crystal; method; remark; result; experiment
Si (111) covered by Ag; r2SCAN with HSE06 band edges; -; "n-type Schottky barrier height 0.670 eV; p-type Schottky barrier height 0.449 eV"; Ag on Si: Schottky barrier for electrons = 0.68 eV (single crystal, (111) face, clean cleaved surface, I-V), Schottky barrier for holes = 0.54 eV (300 K, typical value, clean interface, zero field)
Al (111) on a Te₂O₅ (001) substrate; r2SCAN+rVV10 with HSE06 band edges; this method failed a lab check: a barrier's change between two metals on one substrate; "n-type Schottky barrier height 1.06 eV; p-type Schottky barrier height 2.28 eV"; -
Fm-3m Co(111) on Fm-3m K2Te(111); r2SCAN+rVV10 with HSE06 band edges; this method failed a lab check: a barrier's change between two metals on one substrate; "n-type Schottky barrier height 0.176 eV; p-type Schottky barrier height 2.61 eV"; -
amorphous Al₀.₉Y₀.₁O₁.₀₉N₀.₂₇ on a 4H-SiC substrate; r2SCAN with hybrid band edges; "a learned potential made the glass; this method failed a lab check: barrier for electrons"; conduction band offset (barrier for electrons) 0.810 eV; -
monolayer PtTe2 on Td-WTe2; r2SCAN+rVV10 with HSE06 band edges; this method failed a lab check: a barrier's change between two contacts, against spectra; "n-type Schottky barrier height 0.857 eV; p-type Schottky barrier height -0.206 eV"; -
Fm-3m Al(111) on F-43m GaSb(110); r2SCAN+rVV10 with HSE06 band edges; this method failed a lab check: a barrier's change between two metals on one substrate; "n-type Schottky barrier height 0.452 eV; p-type Schottky barrier height 0.162 eV"; Al on GaSb: Schottky barrier for electrons = 0.6 eV (300 K, n-type, highest reported value)
Ni (001) bonded to HfO₂ (001) (tetragonal zirconia type); r2SCAN+rVV10 with HSE06 band edges; -; n-type Schottky barrier height 1.86 eV; Ni on HfO2: Schottky barrier for electrons = 3.4 eV (ALD film on (100) Si, internal photoemission)
Cu (111) on a PbF₄ (001) substrate; r2SCAN+rVV10 with HSE06 band edges; this method failed a lab check: a barrier's change between two metals on one substrate; "n-type Schottky barrier height -0.106 eV; p-type Schottky barrier height 3.86 eV"; -
Ge (110) covered by ZrN; r2SCAN with HSE06 band edges; this method failed a lab check: a barrier's change between two nitrides or other such compounds on Si or Ge; "n-type Schottky barrier height 0.693 eV; p-type Schottky barrier height -0.0402 eV"; -
Tl (0001) bonded to Ca-terminated orthorhombic perovskite-structured CaZrO₃ (010); r2SCAN+rVV10 with HSE06 band edges; -; n-type Schottky barrier height 2.20 eV; -
Au (100) on a SrSnO₃ (010) substrate; r2SCAN+rVV10 with HSE06 band edges; this method failed a lab check: a barrier's change between two metals on one substrate; "n-type Schottky barrier height 1.27 eV; p-type Schottky barrier height 2.30 eV"; -
Y₂BiO₂ (001) on a SnO₂ (100) substrate; r2SCAN+rVV10 with HSE06 band edges; this method failed a lab check: a barrier's change between two metals on one substrate; "n-type Schottky barrier height -0.899 eV; p-type Schottky barrier height 3.75 eV"; -
amorphous Si0.8Zr0.2O2 on GaN; r2SCAN with hybrid band edges; "a learned potential made the glass; this method failed a lab check: barrier for electrons"; conduction band offset (barrier for electrons) 3.50 eV; -
Ru (0001) on a ZnF₂ (101) substrate; r2SCAN+rVV10 with HSE06 band edges; this method failed a lab check: a barrier's change between two metals on one substrate; "n-type Schottky barrier height 2.02 eV; p-type Schottky barrier height 4.14 eV"; -
Ti₈C₅ (011̄2) on a NaBr (100) substrate; r2SCAN+rVV10 with HSE06 band edges; this method failed a lab check: a barrier's change between two metals on one substrate; "n-type Schottky barrier height 0.918 eV; p-type Schottky barrier height 4.42 eV"; -
In (101) bonded to fluorite-structured ThO₂ (111); r2SCAN+rVV10 with HSE06 band edges; -; n-type Schottky barrier height 2.14 eV; -